DFT results

[HSE06] ordered Si1.5Sn0.5C (P3m1), external pressure of 8 GPa: volume = 14 Å3/atom
[HISS] TaP (Fm-3m): volume = 16 Å3/atom